{"formula": "[Sr(C4H4O6)(H2O)7] in water", "case": "capped square antiprismatic, singlet, ligand bound by 2 carboxyl O, protonated at alcohol O ×2; ligand, in any protonation state: L-tartrate", "xc": "ωB97M-V/SMD//B3LYP-D4 with no outer waters", "lowest Wiberg bond order from Sr to the ligand's carboxyl O": 0.05, "highest Wiberg bond order from Sr to the ligand's carboxyl O": 0.06, "lowest Wiberg bond order from Sr to water": 0.04, "highest Wiberg bond order from Sr to water": 0.05}